{"compound": "Al7N2P3As2", "space_group": "Imm2", "system": "uniaxial strain ∥ [001]: +3%", "method": "GFN1-xTB (tight binding)", "atomic volume [Å^3/atom]": 18.7}
{"compound": "SiO2", "space_group": "P6222", "system": "+1% biaxial strain in the (0001) plane", "method": "DFT-PBEsol", "me* [m₀]": 0.52, "measured": "SiO2 (amorphous): electron mass = 0.5 m_e (film, tunnelling effective mass, thermally grown thin oxide, Fowler-Nordheim tunnelling)"}